DFT results

rev-vdW-DF2 gives SiClI₂ surface species on a Mo₃Si(110) slab with silicon termination a shortest bond from adsorbate Si to surface Mo of 2.46 Å, a shortest bond from adsorbate I to surface Mo of 2.96 Å, a Cl-Si bond length within the adsorbate of 2.09 Å and a Si-I bond length within the adsorbate of 2.68 Å.